First-principles data

MgO2 (Pa-3), Sb substituting for Mg, 1 in 16
functional: SevenNet-l3i5 (machine-learned potential)
substitution energy: 3.66 eV

Ta2AgAl3 (P63/mmc)
functional: GGA-PBEsol
min. optical phonon freq. at Γ (imag. as negative): 87.70 cm⁻¹

monoclinic MgLa₂TiO₆ (C2/m, no. 12)
functional: r²SCAN
a-axis lattice constant: 9.626 Å
unit-cell edge length b: 5.537 Å
lattice constant c: 5.593 Å

monoclinic YScTa₂Ir₄Sb₄ (Pm, no. 6)
functional: GGA-PBEsol
ΔEf: -0.76 eV atom⁻¹